DFT results

We ran DFT (r2SCAN) on benitoite-type BaSi4O9 and found that its powder d_eff is 0.23 pm/V, its largest second-harmonic generation d coefficient for all-parallel polarisations is 0.34 pm/V and its Miller's rule coefficient Δ is 0.043 pm/V.

When barium calcium yttrium oxide (BaCa2Y6O12) in No. 174 is calculated with DFT (r2SCAN), the powder d_eff is 0.16 pm/V, the largest second-harmonic generation d coefficient for all-parallel polarisations is 0.23 pm/V and the Miller's rule coefficient Δ is 0.006 pm/V.